{"formula": "LiMgZrAu", "sg": "F-43m", "xc": "AM05+SOC", "calculated band gap [eV]": 0.24}
{"formula": "Sr2SnPbSi", "sg": "Pm", "xc": "r2SCAN+SOC", "volume [Å³ per atom]": 31.1}